Calculated properties

HSE06 gives CaMgTl2BrCl5 (P1) a computed smallest valence-to-conduction band gap at the same k-point of 4.690 eV.